First-principles data

* C5H5NTe3 in P-1, at 1.5 GPa: PBE0-1/3 (remark: doubtful) calculated band gap 1.77 eV
* Hf3 P2 Sc1 in P-4m2, same cell size and shape as Hf3ScAs2: DFT-HSE06 calculated band gap 0.00 eV